Calculated properties

| compound | symmetry | system | functional | remark | calculated band gap [eV] | experiment |
|---|---|---|---|---|---|---|
| Al2NP | P3m1, #156 | at 1.5 GPa | DFT-LDA | - | 0.00 | - |
| AgAu2TeSe3I | Cm, #8 | - | TPSSh | - | 1.33 | - |
| Au2CuAl | P4/mmm, #123 | - | HSEsol | - | 0.00 | - |
| Ag3TaSSe3 | R3m, #160 | under biaxial strain of -2.25% in the (0001) plane | DFT (PBEsol) | - | 1.39 | - |
| ordered Sn0.0625Ge0.75Si0.1875 | P3m1, #156 | - | HISS | - | 0.47 | - |
| InAl5As4Sb2 | P3m1, #156 | - | SOGGA11-X | - | 1.82 | - |
| ordered In0.25Ga0.25Al0.5N | Amm2, #38 | under biaxial strain of -1.5% in the (001) plane | r2SCANh | - | 2.85 | - |
| BaAlGaSe4 | Ama2, #40 | +1.5% uniaxial strain parallel to [001] | HSE06 hybrid DFT | - | 3.37 | - |
| Ca4NPSe | Cmcm, #63 | - | r2SCAN+D4 | - | 1.15 | - |
| Co3Ni | Pm-3m, #221 | at 3 GPa | HISS | - | 0.00 | - |
| Ti2Nb | I4/mmm, #139 | - | HSE03+SOC | - | 0.00 | Ti2Nb (phase not stated): band gap 0 eV (a metal, no gap) |
| CuGaS2 | R-3m, #166 | - | r2SCAN meta-GGA | - | 0.82 | CuGaS2 (I-42d): band gap 2.43 eV |
| Ag4TiTe4 | I-42m | - | HSE06 hybrid DFT | - | 1.59 | - |
| Ga4NP2As | R3m | - | HSE06 hybrid DFT | - | 0.00 | - |
| CoMnO3 | R3, #146 | - | HSE06 hybrid DFT | doubtful: the result may owe much to the strain of another method's geometry | 0.00 | - |
| Sc2S3 | Pbcn, #60 | - | evGW0@r2SCAN | - | 2.90 | Sc2S3 (Fddd): band gap 2.78 eV |